compound, symmetry, functional, result
LiCd₁₃Ti₆Cl₃₈, No. 148, r²SCAN+U+rVV10, crystallographic density D_x 3.69 g/cc; E_hull (compound itself excluded from the hull) 38 meV atom⁻¹; DOS at the Fermi level 0.10 per eV per atom
RbRuOF₄, No. 11, r²SCAN+rVV10, net spin moment 0.00 μ_B/atom
BaMgAsH, No. 186, r2SCAN, formation energy per atom -0.98 eV per atom
NbCo₃B₄, No. 176, PBE, net spin moment 0.08 μ_B/atom